DFT results

formula, space group, system, theory, result
orthorhombic Ga4Al4P5As3, Pmm2, -, r2SCAN, cell parameter a 3.920 Å; unit-cell parameter b 7.840 Å; c 11.06 Å; mass density 3.743 g/cm³; mean nearest-neighbor separation 2.385 Å; minimum distance from As to its nearest neighbors 2.432 Å
orthorhombic LiTaS3, Pnma, -, PET-OMAD-S (machine-learned potential), volume per atom 18 Å³ per atom
SnGe2SiS8, P-4, on the lattice of SnGe2SiSe8, r2SCAN, absorption edge at α = 10 μm⁻¹ 2.898 eV; power reflection coefficient at 589 nm 18.83 %; RI at 589 nm 2.533; extinction coefficient at 589 nm 0.000; RI at 193 nm 2.283; extinction coefficient at 193 nm 1.437
tetragonal SO2, P4_2/mnm, -, RPA@r2SCAN, enthalpy of formation 0.2 eV atom⁻¹
orthorhombic Hf2ZrGeO8, Cmmm, -, SevenNet-l3i5 (machine-learned potential), enthalpy of formation -2.9 eV atom⁻¹
monoclinic Pb3Ti2SnO9, Cm, -, r2SCAN, volume per atom 13 Å³ per atom
WPt4, I4/m, -, r2SCAN, electronic density of states near the Fermi level (within about 0.2 eV) 0.795 states/eV per atom
C12H24N2Se2, P-1, -, GW (G0W0@HSE06), calculated E_g (direct) 4.338 eV
rhombohedral Cu3Se2, R32, +3.6% (0001) biaxial strain, r2SCAN, electronic density of states near the Fermi level (within about 0.2 eV) 0.664 states/eV per atom; elastic strain energy 10.33 meV atom⁻¹; mean in-plane stress (negative in compression) 3.071 GPa
triclinic C4H12F4O2Te2Sn2, P-1, -, SevenNet-0+D3(BJ) (machine-learned potential), minimum optical phonon frequency ω_min at the Γ point (imaginary modes negative) 39.87 cm-1
rhombohedral Mg7Se5Te2, R3m, +1% axial strain in the [11-20] direction, PET-OMat-S (machine-learned potential), elastic strain energy 0.368 meV atom⁻¹; axial stress under uniaxial loading (tensile positive) 0.404 GPa
tetragonal Y3O4At, P4/mmm, -, r2SCAN, calculated energy band gap 2.3 eV